First-principles data

| compound | symmetry | case | theory | remark | result |
|---|---|---|---|---|---|
| VCo3 | I4/mmm, no. 139 | at the lattice parameters of VPd3 | PBEsol+DMFT | - | maximum dynamically screened moment of a d shell in the paramagnetic state 1.235 μB; highest instantaneous on-site magnetic moment of the d electrons 2.220 μB; m*/m_band 3.692 |
| Co3Pt2Ni | P3m1 | on the lattice of Ru3Pt2Ni | PBEsol+DMFT | - | maximum dynamically screened moment of a d shell in the paramagnetic state 1.730 μB; highest instantaneous on-site magnetic moment of the d electrons 1.949 μB; m*/m_band 3.715 |
| FeNi | R-3m | - | PBEsol+DMFT | - | maximum dynamically screened moment of a d shell in the paramagnetic state 1.774 μB; highest instantaneous on-site magnetic moment of the d electrons 2.362 μB; m*/m_band 3.391 |
| CrCo4Ga3 | P4/mmm | at 8 GPa | PBEsol+DMFT | - | maximum dynamically screened moment of a d shell in the paramagnetic state 1.679 μB; highest instantaneous on-site magnetic moment of the d electrons 2.519 μB |
| CaRuC | P4/nmm, no. 129 | under an applied pressure of 6 GPa | PBEsol+DMFT | - | maximum dynamically screened moment of a d shell in the paramagnetic state 0.000 μB; highest instantaneous on-site magnetic moment of the d electrons 1.480 μB; m*/m_band 1.049 |
| Co7Ag | P-6m2, no. 187 | - | PBEsol+DMFT | - | maximum dynamically screened moment of a d shell in the paramagnetic state 1.015 μB; highest instantaneous on-site magnetic moment of the d electrons 1.677 μB; m*/m_band 2.845 |
| FeAuSb4 | P2/m, no. 10 | - | PBEsol+DMFT | - | maximum dynamically screened moment of a d shell in the paramagnetic state 0.457 μB; highest instantaneous on-site magnetic moment of the d electrons 1.692 μB; m*/m_band 1.388 |
| FeMn2S4 | C2/m | - | PBEsol+DMFT | - | maximum dynamically screened moment of a d shell in the paramagnetic state 1.200 μB; highest instantaneous on-site magnetic moment of the d electrons 2.223 μB; m*/m_band 2.496 |
| Heusler TaCo2Al | - | biaxial ε_∥ = -0.5%, (001) plane | PBEsol+DMFT | - | maximum dynamically screened moment of a d shell in the paramagnetic state 0.478 μB; highest instantaneous on-site magnetic moment of the d electrons 1.451 μB; m*/m_band 1.846 |
| Hf2MoSiC4 | P3m1, no. 156 | P3m1 atomic arrangement with 20% mixed pairs | PBEsol+DMFT | - | maximum dynamically screened moment of a d shell in the paramagnetic state 0.169 μB; highest instantaneous on-site magnetic moment of the d electrons 1.748 μB; m*/m_band 1.070 |
| TiP | Fm-3m, no. 225 | at the lattice parameters of ScP | PBEsol+DMFT | - | maximum dynamically screened moment of a d shell in the paramagnetic state 0.237 μB; highest instantaneous on-site magnetic moment of the d electrons 1.612 μB; m*/m_band 1.285 |
| TiSiP | P4/nmm, no. 129 | - | PBEsol+DMFT | - | maximum dynamically screened moment of a d shell in the paramagnetic state 0.040 μB; highest instantaneous on-site magnetic moment of the d electrons 1.603 μB; m*/m_band 1.074 |
| MgCu2O3 | Pmmn, no. 59 | - | PBEsol+DMFT | - | maximum dynamically screened moment of a d shell in the paramagnetic state 0.855 μB; highest instantaneous on-site magnetic moment of the d electrons 0.937 μB |
| La4NbSe2S | Fmmm, no. 69 | at the lattice parameters of La4SbSe2S | PBEsol+DMFT | - | maximum dynamically screened moment of a d shell in the paramagnetic state 1.409 μB; highest instantaneous on-site magnetic moment of the d electrons 2.251 μB |
| MnAg3 | P4/mmm, no. 123 | - | PBEsol+DMFT | - | maximum dynamically screened moment of a d shell in the paramagnetic state 3.848 μB; highest instantaneous on-site magnetic moment of the d electrons 3.906 μB |
| VHf3S4Te4 | P3m1, no. 156 | - | PBEsol+DMFT | - | maximum dynamically screened moment of a d shell in the paramagnetic state 1.254 μB; highest instantaneous on-site magnetic moment of the d electrons 2.218 μB; m*/m_band 2.120 |
| Ni5TlAs | P4/mmm | - | PBEsol+DMFT | - | maximum dynamically screened moment of a d shell in the paramagnetic state 0.069 μB; highest instantaneous on-site magnetic moment of the d electrons 0.986 μB; m*/m_band 1.469 |
| K2NiF4-type La2NiO4 | - | - | PBEsol+DMFT | not the ground state | maximum dynamically screened moment of a d shell in the paramagnetic state 1.826 μB; highest instantaneous on-site magnetic moment of the d electrons 1.880 μB |
| CdMoF6 | P6_3/mmc, no. 194 | at the lattice parameters of HgMoF6 | PBEsol+DMFT | - | maximum dynamically screened moment of a d shell in the paramagnetic state 1.743 μB; highest instantaneous on-site magnetic moment of the d electrons 2.041 μB |
| V4Si2CN | P-3m1, no. 164 | - | PBEsol+DMFT | - | maximum dynamically screened moment of a d shell in the paramagnetic state 0.236 μB; highest instantaneous on-site magnetic moment of the d electrons 1.829 μB; m*/m_band 1.264 |
| Ba2Mo2CO5 | P4/mmm, no. 123 | - | PBEsol+DMFT | - | maximum dynamically screened moment of a d shell in the paramagnetic state 0.249 μB; highest instantaneous on-site magnetic moment of the d electrons 1.696 μB; m*/m_band 1.245 |
| MnCoBi3 | Cmmm, no. 65 | - | PBEsol+DMFT | - | maximum dynamically screened moment of a d shell in the paramagnetic state 3.751 μB; highest instantaneous on-site magnetic moment of the d electrons 3.857 μB |
| ZrMo2Se8 | P-3m1, no. 164 | - | PBEsol+DMFT | - | maximum dynamically screened moment of a d shell in the paramagnetic state 0.065 μB; highest instantaneous on-site magnetic moment of the d electrons 1.756 μB |
| TaW5Mo4 | P4/mmm, no. 123 | biaxial ε_∥ = +1.5%, (001) plane | PBEsol+DMFT | - | maximum dynamically screened moment of a d shell in the paramagnetic state 0.000 μB; highest instantaneous on-site magnetic moment of the d electrons 1.722 μB; m*/m_band 1.033 |